First-principles data

We ran PBE0-D3(BJ)/SMD//B3LYP-D4 with no outer waters and a literature proton hydration energy on the acid–base equilibrium [Bi(OH)(H₂O)₅]²⁺ ⇌ H⁺ + [Bi(OH)₂(H₂O)₄]⁺ in aqueous medium (remark: the same calculation in ωB97M-V/SMD missed its lab check; the method's mean absolute error on like measurements is 4.1 log units) and found that its pK_a at 25 °C is 2.5. When the reaction [Ca(NH<sub>3</sub>)(H<sub>2</sub>O)<sub>7</sub>]²⁺ ⇌ [Ca(NH<sub>3</sub>)(OH)(H<sub>2</sub>O)<sub>4</sub>]⁺ + 2 H<sub>2</sub>O + H⁺ in aqueous solution is calculated with PBE0-D3(BJ)/SMD//B3LYP-D4 with no outer waters and a literature proton hydration energy (remark: the same calculation in ωB97M-V/SMD missed its lab check; the method's mean absolute error on like measurements is 4.1 log units), the pK_a at 25 °C is 14.7.